At the DFT-PBE level, KLiBeF4 (P63) shows an enthalpy of formation of -3.11 eV/atom.

At the B3LYP level, Mn2VO6 (P42/mnm) shows an enthalpy of formation of -2.13 eV/atom.

At the DFT-PBE level, SrIr2P2 (P3221) shows a density ρ of 9.38 g cm⁻³, a decomposition energy ΔEd (compound minus competing phases) of -91 meV per atom and an atomization energy per atom of 5.56 eV/atom.

At the DFT (r2SCAN) level, Tl₂Cd₂Te₃ (Pnnm) shows a density ρ of 6.97 g cm⁻³ and an atomization energy per atom of 2.33 eV/atom.

According to DFT (r2SCAN), Ti₂Fe₂NiSi (Ama2) has a net magnetic moment μ of 0.40 μB/atom.

At the r2SCAN+U+V (U and V by linear response) level, CsAg₂F₅ (C2/c) (element: Ag) shows a largest atomic magnetic moment from r²SCAN+U+V of 0.59 μ_B.

According to DFT (r2SCAN), BaHSeI (C2/m) has a net magnetic moment μ of 0.00 μB/atom.

At the r2SCAN+rVV10 level, PdPtCuZn (I4/mmm) shows a density ρ of 13.31 g cm⁻³ and an electronic DOS g(EF) of 0.21 per eV per atom.

At the r2SCAN+rVV10 level, CuGaSiSe₄ (I4̄) shows an enthalpy of formation of -0.54 eV/atom.

According to DFT-PBE, LaCl₂ (I4/mmm) has a net magnetic moment μ of 0.00 μB/atom.

At the r2SCANh level, Li₃B₁₃N₁₄ (P1) shows a calculated Eg (direct) of 4.21 eV, a density ρ of 2.11 g cm⁻³ and a decomposition energy ΔEd (compound minus competing phases) of 34 meV per atom.

According to r2SCAN+rVV10, PbSnS2 (Pmn21) has an enthalpy of formation of -0.58 eV/atom.

At the r2SCAN+D4 level, BiCl₂F (Pnma) shows an atomic volume of 22.4 A^3/atom.

At the DFT (r2SCAN) level, Sc₂NiSn₆ (Cmmm) shows a density ρ of 7.09 g cm⁻³, a decomposition energy ΔEd (compound minus competing phases) of 8 meV per atom, an atomization energy per atom of 3.95 eV/atom and an electronic DOS g(EF) of 0.31 per eV per atom.

According to r2SCAN+U+rVV10, CoVO₄ (I4₁md) has a net magnetic moment μ of 0.00 μB/atom.

At the DFT-PBE level, BaIn₂Se₄ (Cccm) shows an atomic volume of 32.8 A^3/atom.

According to hybrid DFT (HSE06), CuF₃ (R3̄c) has a largest atom-resolved magnetic moment of 1.28 μ_B, a μ_0M_s of 0.00 T and a ferromagnetic stabilization energy relative to the lowest competing magnetic order of -135 meV per magnetic atom.

At the DFT (r2SCAN) level, Na2BaGe4 (P1) shows a density ρ of 3.80 g cm⁻³ and an atomization energy per atom of 3.12 eV/atom.

According to r2SCAN+rVV10, Sn₉Si₁₆O₃₀S₂₀ (P1̄) has a density ρ of 3.21 g cm⁻³, a decomposition energy ΔEd (compound minus competing phases) of 50 meV per atom and an atomization energy per atom of 5.40 eV/atom.

According to DFT (r2SCAN), Th₂Ru₃Ir₃B₄ (Imm2) has an atomic volume of 13.6 A^3/atom.

At the r2SCAN+U level, MnO(OH) (Pc) shows a net magnetic moment μ of 1.00 μB/atom.

At the DD-RSH-CAM with spin-orbit coupling level, CaMgAsH (P4/nmm) shows a calculated bandgap of 1.55 eV.

According to r2SCAN+rVV10, Bi₂ScU₃Te₃ (P6₃/mcm) has a calculated bandgap of 0.00 eV.

According to an optimally tuned hybrid (PBE-based), Mg₂HfO₄ (Imma) has an optimally tuned short-range exact-exchange fraction of 31.7 % and a position variance ⟨r²⟩ − ⟨r⟩² of the tuning Wannier function of 0.97 Å².

At the DFT (r2SCAN) level, Na₂FeOsO₆ (P2₁/c) shows an atomic volume of 10.8 A^3/atom.

According to DFT (r2SCAN), Zn₂MnPI₃ (Pmm2) has an enthalpy of formation of -0.60 eV/atom.

According to DFT (r2SCAN), Lu2ScRhC4 (C2/m) has a density ρ of 9.09 g cm⁻³, a decomposition energy ΔEd (compound minus competing phases) of 36 meV per atom, an atomization energy per atom of 6.62 eV/atom and an electronic DOS g(EF) of 0.19 per eV per atom.

According to DFT-PBEsol, Cr₄Fe₅Ge₂ (R3̄m) has an enthalpy of formation of 0.00 eV/atom.

At the DFT (r2SCAN) level, TlCu₂F₅ (C2/c) shows a density ρ of 6.11 g cm⁻³, a decomposition energy ΔEd (compound minus competing phases) of 19 meV per atom and an atomization energy per atom of 3.65 eV/atom.

According to r2SCAN+U, Tl₂GeMoF₆ (Fm3̄m) has an atomic volume of 19.0 A^3/atom.

According to DFT (r2SCAN), the B2 LaZn (110) surface has a WF of 2.90 eV.

According to DFT-PBE, ReB (P6̄m2) has a net magnetic moment μ of 0.00 μB/atom.